Simulation summary

[HSE06+D3(BJ)] TaNbS4 (space group P3m1, trigonal), (4,4) superlattice: atomic volume = 17.7 Å³/atom
[SevenNet-0 (machine-learned potential)] Cr6CuPt (space group P-4m2, tetragonal), (2,2) superlattice: Hill-averaged shear modulus GH = 42.90 GPa, Young's modulus E in the Hill approximation = 121.8 GPa, Poisson's ratio (Voigt–Reuss–Hill average) = 0.419, longitudinal sound speed in the polycrystalline material = 5.625 km s⁻¹, transverse acoustic velocity vT in polycrystalline form = 2.097 km s⁻¹, elastic Debye temperature θD = 308.3 K
[PBEsol] ScNbCN (space group P-6m2, hexagonal), (2,2) superlattice: calculated bandgap = 0.00 eV
[r2SCAN+SOC] MgZr2In (space group P4/mmm, tetragonal) (remark: doubtful: it includes the strain energy of another functional's geometry): heat of formation = -0.25 eV/atom
[revTPSS] Mg2Pt2AlGa (space group P-3m1, trigonal), (2,2) superlattice: atomic volume = 15.9 Å³/atom
[HSE12] TaNbIr6 (space group P-6m2), 1 + 1 superlattice: calculated bandgap = 0.00 eV
[r2SCAN] Hf2SiGeO8 (space group I-4m2), 1 + 1 superlattice: calculated bandgap = 5.62 eV
[SevenNet-l3i5 (machine-learned potential)] Pd4Ag2AlGa (space group Pmmm), 1 + 1 superlattice: K0 = 142 GPa